Simulation summary

HSEsol gives monoclinic magnesium tantalum nitride Mg2TaN3 in C2/c, #15 a volume per atom of 10.1 Å3/atom.
r2SCAN+rVV10 predicts that monoclinic As3Cd2Sb in C2, #5 has a volume per atom of 26.3 Å3/atom.